At the HISS level, the oxygen vacancy (V_O) close to the interface of arsenic-terminated GaAs(001) with Al2O3 (2.2 Å deep in a-Al2O3 from interface 1 (top As-terminated (001) surface of GaAs), 4-fold Al-coordinated site) (remark: one site in one model; shallow levels aren't counted; a nearby site is lower; a lower state of another sort isn't counted; includes a wider rearrangement of the stack; a lower structure may be missing) shows an energetically favoured charge state with E_F at the top of the GaAs valence band of 2 e and a thermodynamically stable charge state at E_F = E_CBM in GaAs of 0.00 e.